r²SCAN+rVV10 gives polar orthorhombic (Pca21) Hf0.5Zr0.5O2 with Sr on 3.12% of the cation sites and Ta on 6.25% of the cation sites (stress-free, one quasi-random Zr15Hf14Ta2SrO64 cell) a cell volume per cation of 33.66 Å3 and a mean displacement of the anions along the polar axis from the cubic fluorite positions of 0.288 angstrom.
r²SCAN with a full core hole gives an O atom (neighbours Zn at 1.98 Å (which has 4 O), Zn at 2.00 Å (4 O), Zn at 2.03 Å (4 O), Zn at 2.04 Å (4 O)) in a-GaZnO (Ga:Zn = 1:5) (defect-free quenched configuration #4, spectral broadening 1 eV, measured ZnO peak used as the energy calibration standard) (remark: not checked against measurements; a learned potential made the glass) an O K-edge absorption cross section at the 1st of 4 peaks of 1.34 Mb, a X-ray absorption cross-section σ at the 2nd of 4 O K-edge peaks of 0.90 Mb, a peak absorption cross section σ$_{peak}$ at the oxygen K edge (3rd peak out of 4) of 0.42 Mb and a photoabsorption cross-section σ at O K-edge peak 4 of 4 of 0.41 Mb.
r²SCAN+rVV10 gives the reaction N-H* + InMe3 → N-InMe2* + CH4 (first ligand exchange) on θ-TaN(0001), with a full layer of NH in the places of the next N (0.89 nm² cell) (remark: a structure isn't fully relaxed; its electronic state is in doubt) a Bader net atomic charge on the reacting H atom, transition state of 0.38 e, a Bader net atomic charge on the reacting In atom, transition state of 1.44 e and a Bader net atomic charge on the reacting C atom, transition state of -0.38 e.
r²SCAN+rVV10 predicts that the band of the Hf-Cl stretch of Cl bonded to Hf (mixed with the bend of OH bonded to C and Hf; one mode per cell) at the reacting site after the step O-HfCl3* + glycol → O-HfCl2(OCH2CH2OH)* + HCl (earlier: HfCl4 binds at O-H and loses Cl as HCl) on α-cristobalite SiO2(101) with 4.9 single silanols per nm² (1.6 nm² cell) (remark: the product may have lower forms; less sure, as it couples to atoms that were held) has a share of the assigned vibration in the band of 41 %.
r²SCAN on r²SCAN+rVV10 geometries gives an O atom (in OH; bonded to H, and to 3 Pd of the surface) of the adsorbed product of the step H2O → OH* + H* (H2O dissociates at a bond to H) on Pd(111) (clean surface) (surface coverage 0.95 nm⁻²) (remark: the product may have lower forms) a ground-state QTAIM charge of O of -1.13 e, a q$_{Bader}$(O) with the core hole (hole charge included) of -0.81 e and a number of electrons gained by the adsorbate on core-hole formation from Bader analysis, which overestimates the charge transfer of 0.53.
HSE06-D3//r²SCAN+rVV10 gives ClF$_3$ adsorbed on hydroxylated β-Ga$_2$O$_3$(010) with 5.8 terminal OH and 5.8 bridging OH per nm² (intact molecule, surface coverage 0.73 nm^-2) (remark: not checked against measurements; partly dissociated, with a bond stretched by over 18%; at best metastable, as a reacted form is lower in r2SCAN+rVV10) an adsorption energy, negative when adsorption is favourable of -0.92 eV.
DFT (r2SCAN) predicts that O vacancy with added S near the amorphous HfO$_2$/amorphous SiO$_2$ interface (a-HfO$_2$ side of interface 1, d = 0.3 Å) (remark: one site in one model; shallow levels aren't counted; includes a wider rearrangement of the stack; a charge that is stable in HSE06 wasn't tried in r2SCAN) has a thermodynamically stable charge state with E$_F$ at the valence band maximum of amorphous HfO$_2$ of 3 e and a stable defect charge for the Fermi level at the bottom of the conduction band of amorphous HfO$_2$ of -1 e.
r²SCAN+rVV10 predicts that a Hf atom (in C16H41HfN4; bonded to 4 N, and to O of the surface) of reacted Hf(NEt2)4 (turned into C16H41HfN4 (with H from the slab, on O)) on hydroxylated monoclinic ZrO$_2$ (-111) facet with 4.5 μ-OH groups per nm² (surface coverage 0.56 nm⁻²) (remark: other products may be lower) has a shortest Hf–N bond length of 2.03 angstrom, a largest bond length d(Hf–N) of 2.40 angstrom, a Hf(adsorbate)-O(surface) bond distance of 2.16 angstrom and a vertical distance above the highest heavy atom of the adsorbate-free surface of 3.0 angstrom.